Simulation summary

Ga2In2Sb3As [No. 99] was studied in PET-OMAD-S (machine-learned potential) (remark: doubtful: the cell and its end members may not have kept one structure), where its energy relative to the composition-weighted average of InGaSb2 and InGaAs2 in their P4/nmm forms equals 19.52 meV per atom.
Within HISS, Ga2In2SbAs3 [No. 99] (remark: doubtful: the cell and its end members may not have kept one structure) is found to have an energy relative to the composition-weighted average of InGaSb2 and InGaAs2 in their P4/nmm forms of 3.956 meV per atom.